Calculated properties

At the HSE level, oxygen vacancy with incorporated nitrogen near the interface of amorphous SiO2 on amorphous InGaZnO4, model 2 (0.5 Å from interface 1 on the amorphous InGaZnO4 side) (remark: one site in one model; shallow levels aren't counted; the passivant doesn't stay bonded at the defect; includes a wider rearrangement of the stack; a more oxidized form may be more stable; a charge that is stable in HSE06 wasn't tried in r2SCAN) shows a stable charge state at the a-InGaZnO4 VBM of 5 e.

According to HISS, nitrogen substituting for oxygen near the interface of amorphous Al2O3 on amorphous InGaZnO4 (site with 2 In and 2 Zn neighbors in amorphous InGaZnO4, 1.8 Å away from interface 2) (remark: one site in one model; shallow levels aren't counted; includes a wider rearrangement of the stack; a more oxidized form may be more stable) has a stable charge state at the a-InGaZnO4 VBM of 5 e and a stable charge state at the CBM of amorphous InGaZnO4 of -1 e.